First-principles data

HISS gives a Si dangling bond (backed by two N and one O) near the interface of SiO2 on Si3N4 (a-Si3N4 side of interface 2, d = 0.7 Å) (remark: one site in one model; its depth differs with its charge; the same calculation in HSE06 missed its lab check) an effective correlation energy U (charge 0) of 0.63 eV.
HSE06 hybrid DFT predicts that an interstitial O2 in amorphous InGaZnO_x (In:Ga:Zn = 1:1:2) (at a void-edge site hosting molecular O2 (S = 1) at q = 0, neither O coordinated to a metal) (remark: a learned potential made the glass; not checked against measurements, and a related check on crystals missed; one site in one model; includes a lasting rearrangement of the glass) has an effective correlation energy U of -0.30 eV.
HSE06 (relaxed in HSE06) predicts that interstitial O in amorphous InGaZnO4 of low density (5.53 g/cm³) (at a site where it rests at charge 0 as a peroxide ion, with O bonded to Zn at 2.00 Å, In at 2.12 Å, Zn at 2.35 Å, In at 2.64 Å, and O bonded to In at 2.09 Å) (remark: a learned potential made the glass; not checked against measurements, and a related check on crystals missed; one site in one model) has an effective correlation energy U of -0.45 eV.
r2SCAN meta-GGA gives H_i near the Si3N4/GaN interface, both polar faces of GaN (0.0 Å into the amorphous Si3N4 from interface 2, the N face, (000-1), of GaN against Si3N4, bonded to 1 N at charge +1, bonded to 1 N at charge -1) (remark: one site in one model; the defect moves or rebonds away from this site; the H stays a proton, with its electrons on the stack's own atoms; the same calculation in HSE06 missed its lab check) an effective correlation energy U (charge 0) of -2.40 eV.